First-principles data

Within r2SCAN meta-GGA, Mn diffusion by exchange with a vacancy in niobium monocarbide (NbC) (#225) (substitutional on the Nb site, paired with V_Nb) is found to have a Q_Bader(Mn), lowest-energy state of 1.30 e, a magnetic moment of Mn in the lowest-energy state of 3.08 μB, a defect relaxation volume in the ground state of -5.8 Å^3 and a d_min(Mn-C) in the lowest-energy configuration of 2.09 angstrom. an extra Mn atom in amorphous Al2O3 (charge 0, mean over cells) was studied in r2SCAN meta-GGA (remark: a learned potential made the glass; charge or spin leaves the guest in some cells; an electronic state is unsure), where its Bader atomic charge of Mn at the TS of the hop equals 1.13 e, its total magnetic moment at the transition state of migration equals 5 μB, its nearest-neighbour distance of Mn at the migration saddle point equals 1.97 angstrom and its transition-state strain energy of the glass matrix for migration equals 6.12 eV. Within r2SCAN meta-GGA, the Mn-F pair (Mn on Cu's site and interstitial F) in CuAl2 (I4/mcm) (θ phase structure, 96-site supercell, 4.24 Å apart, sharing no host neighbours, F beside 2 Al) (remark: leaves out electrons at density maxima between the atoms) is found to have a Bader charge on Mn of -1.94 e and a Bader charge on F of -1.02 e. Within r2SCAN meta-GGA, a Mn-on-Ru substitution in Ru2Al3 (#139) is found to have a Bader charge on Mn of -0.19 e, an atomic magnetic moment of manganese of 3.25 μB, a trace of the relaxation volume tensor of 1.8 Å^3, a minimum Mn-Al distance of 2.63 angstrom and a minimum Mn-Ru distance of 2.76 angstrom. Within r2SCAN meta-GGA, Mn diffusion by exchange with a vacancy in hafnium monocarbide (HfC) (#225) (substitutional on the Hf site, paired with V_Hf) is found to have a QB(Mn, TS) from Bader charge analysis of 0.93 e, a Mn magnetic moment at the saddle point of 2.63 μB, a transition-state relaxation volume of 5.5 Å^3 and a shortest Mn–C separation in the transition-state geometry of 1.86 angstrom.